First-principles data

compound	case	method	remark	transition-state energy relative to the isolated neutral dangling bond and gas-phase NH$_3$ [eV]
three-coordinated Si bonded to one Ge, one O and one Si near the interface of HfO$_2$/SiO$_2$ on Si$_{0.5}$Ge$_{0.5}$(001) biaxially strained to Si	0.7 Å into the Si0.5Ge0.5 from interface 1, the upper (001) face of Si0.5Ge0.5 against SiO2, total charge 0, reaction: Si• + NH3 → Si-NH2 + H	HSE06	one path at one site in one model; the released atom ends up bonded, not free; more than one step, with one saddle converged; not checked against measurements	1.19